First-principles data

When C on O's site with added H near the interface of amorphous Al2O3 on bixbyite In2O3(001) (2.5 Å into the bixbyite In2O3 from interface 1) is calculated with r²SCAN (remark: one site in one model; the defect moves or rebonds away from this site; an unsure charge correction; the passivant doesn't stay bonded at the defect; includes a wider rearrangement of the stack; its depth differs with its charge; not checked against measurements), the binding energy (positive if bound) relative to interstitial H 7.3 Å into the bixbyite In2O3 (Fermi level at the VBM of bixbyite In2O3) is 1.02 eV and the binding energy (positive if bound) relative to interstitial H 7.3 Å into the bixbyite In2O3 (Fermi level at mid-gap of bixbyite In2O3) is 1.02 eV.